{"formula": "BSe", "sg": "Fmm2", "xc": "optPBE-vdW", "relative total energy (R-3m phase taken as zero) [meV atom⁻¹]": 19.66}
{"formula": "Y₂C", "sg": "Cmcm", "xc": "DFT-LDA", "remark": "doubtful: it includes the strain energy of another functional's geometry", "relative total energy (R-3m phase taken as zero) [meV atom⁻¹]": 87.17}
{"formula": "Sr2SeTe", "sg": "P4/mmm", "xc": "SG4", "relative total energy (R-3m phase taken as zero) [meV atom⁻¹]": 26.00}
{"formula": "Ca₂SeTe", "sg": "P4/mmm", "xc": "PET-OMAD-S (machine-learned potential)", "relative total energy (R-3m phase taken as zero) [meV atom⁻¹]": 26.42}
{"formula": "HfMgN₂", "sg": "I4₁/amd", "xc": "DFT (PBEsol)", "relative total energy (R-3m phase taken as zero) [meV atom⁻¹]": -8.74}
{"formula": "SiP", "sg": "P-3m1", "xc": "rev-vdW-DF2", "relative total energy (R-3m phase taken as zero) [meV atom⁻¹]": 4.81}
{"formula": "Bi₂Se₂Te", "sg": "R3m", "xc": "DFT-LDA", "remark": "doubtful: it includes the strain energy of another functional's geometry", "relative total energy (R-3m phase taken as zero) [meV atom⁻¹]": -39.43}